Calculated properties

Calculations on V2TiTaO8 (space group Cm, No. 8) (-3% biaxial strain in (001), no Poisson relaxation) with DFT-PBEsol yield a largest spin moment on one atom of 0.979 μB and a mean in-plane stress, positive in tension of -16.32 GPa.